[RPBE] IrPdSi2 [Pmn21, #31]: density of states within about 0.2 eV of the Fermi level = 0.175 states/eV per atom
[DFT (LDA)] Ge2NiRu(1 0 0) slab [P21, #4], 9.5 Å slab: density of states within about 0.2 eV of the Fermi level = 0.566 states/eV per atom
[DFT (r2SCAN)] titanium(II) hydride, (101) film, with a thickness of about 8 Å: density of states within about 0.2 eV of the Fermi level = 0.487 states/eV per atom
[DFT (r2SCAN)] ThCr2Si2-type As2BaRh2(1 0 1) slab, 7.7 Å slab: density of states within about 0.2 eV of the Fermi level = 0.290 states/eV per atom
[PBE+D3(BJ)] α-titanium(III) bromide, sheet, N = 2 layers: density of states within about 0.2 eV of the Fermi level = 0.733 states/eV per atom, spin polarisation near the Fermi level = 99.99 %, largest spin moment on one atom = 0.854 μB
[DFT-PBE] TiNbN2 [I41/amd]: density of states within about 0.2 eV of the Fermi level = 0.451 states/eV per atom
[DFT-PBE] NiCu3 [R-3m], (11-20) surface, 6.2 Å film (remark: doubtful: the cells may be in different spin or electronic states, so their differences needn't come from the stated change): density of states within about 0.2 eV of the Fermi level = 0.648 states/eV per atom
[DFT (LDA)] dihafnium silicide(1 0 1) slab [I4/mcm, #140], 8.0 Å slab: density of states within about 0.2 eV of the Fermi level = 0.726 states/eV per atom
[rev-vdW-DF2] rock-salt hafnium(III) nitride [Fm-3m, #225]: density of states within about 0.2 eV of the Fermi level = 0.314 states/eV per atom, mean Fermi velocity = 10.62 10⁵ m/s
[DFT-PBEsol] AgIn [P-6m2], (11-20) surface, 7.9 Å film (remark: doubtful): density of states within about 0.2 eV of the Fermi level = 0.331 states/eV per atom
[DFT-PBE] ZrTiSi4 [Amm2], (010) surface, 3.6 Å film: density of states within about 0.2 eV of the Fermi level = 0.920 states/eV per atom
[DFT-PBE] O4TaW(1 0 0) slab [P-421m, #113], 9.9 Å slab: density of states within about 0.2 eV of the Fermi level = 0.242 states/eV per atom
[WC] W2Mo3 [C2/m], (100) surface, 6.5 Å film: density of states within about 0.2 eV of the Fermi level = 1.089 states/eV per atom
[DFT-PBE] Al2NiRh [P4/mmm, #123]: density of states within about 0.2 eV of the Fermi level = 0.438 states/eV per atom, mean Fermi velocity = 4.500 10⁵ m/s
[DFT (LDA)] ordered Hf0.5Ti0.5Si(0 1 0) slab [Pmc21, #26], 5.1 Å slab: density of states within about 0.2 eV of the Fermi level = 1.140 states/eV per atom
[DFT (LDA)] C2TaV [R-3m, #166]: density of states within about 0.2 eV of the Fermi level = 0.393 states/eV per atom, mean Fermi velocity = 5.056 10⁵ m/s
[DFT (LDA)] MoReSe4 [Cm, #8], sheet, N = 3 layers: density of states within about 0.2 eV of the Fermi level = 0.417 states/eV per atom
[DFT-PBEsol] FeGeSi [Ima2]: density of states within about 0.2 eV of the Fermi level = 0.469 states/eV per atom, spin polarisation near the Fermi level = -29.56 %, largest spin moment on one atom = 1.054 μB
[rVV10+SOC] D022 NbAl3 [I4/mmm], (100) surface, 5.8 Å film: density of states within about 0.2 eV of the Fermi level = 0.693 states/eV per atom
[DFT (r2SCAN)] MoNbSi6W(1 0 0) slab [Fmm2, #42], 6.8 Å slab: density of states within about 0.2 eV of the Fermi level = 0.724 states/eV per atom
[DFT-PBE] Cu3Pd2 [R-3m, #166]: density of states within about 0.2 eV of the Fermi level = 0.539 states/eV per atom
[DFT (LDA)] La3In, (111) film, about 9 Å thick, with Sn for the outermost In: density of states within about 0.2 eV of the Fermi level = 1.234 states/eV per atom
[DFT-PBEsol] GaTh2(1 0 1) slab [I4/mcm, #140], 9.1 Å slab: density of states within about 0.2 eV of the Fermi level = 1.160 states/eV per atom
[DFT (r2SCAN)] PdS6Ta2 [C2/m, #12], sheet, N = 2 layers: density of states within about 0.2 eV of the Fermi level = 0.102 states/eV per atom
[DFT (r2SCAN)] orthorhombic nickel monogermanide: density of states within about 0.2 eV of the Fermi level = 0.298 states/eV per atom
[DFT (r2SCAN)] As2Pd2Sr(1 0 0) slab [I4/mmm, #139], 8.7 Å slab (remark: doubtful): density of states within about 0.2 eV of the Fermi level = 0.362 states/eV per atom
[PBE+D3(BJ)] Al4Cu, (001) film, parent-cubic {311} orientation, thickness of about 12 Å, with replacement of the outermost aluminum by tin (remark: doubtful): density of states within about 0.2 eV of the Fermi level = 0.289 states/eV per atom
[PBE+D3(BJ)] calcium diantimonide [P21/m, #11]: density of states within about 0.2 eV of the Fermi level = 0.340 states/eV per atom
[DFT-PBEsol] TiNbSi4 [F222], (110) surface, 4.1 Å film: density of states within about 0.2 eV of the Fermi level = 0.765 states/eV per atom
[DFT-PBE] CoMnTiV(1 1 0) slab [P4mm, #99], 6.2 Å slab: density of states within about 0.2 eV of the Fermi level = 1.156 states/eV per atom, spin polarisation near the Fermi level = -33.89 %, largest spin moment on one atom = 1.312 μB
[DFT (LDA)] BCFe(10-10) slab [P63mc, #186], 4.7 Å slab: density of states within about 0.2 eV of the Fermi level = 0.589 states/eV per atom, spin polarisation near the Fermi level = -36.75 %, largest spin moment on one atom = 2.333 μB
[DFT-PBE] fcc palladium(1 1 0) slab, 7.0 Å slab: density of states within about 0.2 eV of the Fermi level = 2.316 states/eV per atom